DFT results

Calculations on N on P's site next to interstitial H in zinc-blende InP [F-43m] (charge +1, C3v symmetry, local vibrational mode: the 2nd highest of 4, a bend or wag of H across its bond to N, 2-fold degenerate) with r²SCAN yield a fraction of the mode's kinetic energy localized on the defect's H atom of 0.92 and a fraction of the mode's kinetic energy localized on the defect's N atom of 0.08.

Calculations on a Ga_As-N_As pair in ZB gallium monoarsenide (charge -2, Cs symmetry, local vibrational mode: the 2nd highest of 3) with r²SCAN yield a fraction of the mode's kinetic energy localized on the defect's N atom of 0.94 and a vibration angle of the defect's N atom from a ⟨110⟩ direction of 0 °.